First-principles data

Formula, Space group, Case, Functional, Result
PdPtAgGa, I4/mmm, +1% biaxial strain in the (001) plane, MACE-MPA-0 (machine-learned potential), elastic strain energy 0.904 meV/atom; mean in-plane normal stress in the tension-positive convention 0.911 GPa
delafossite PtCoO2, -, -, DFT-LDA, average volume per atom 10 Å3/atom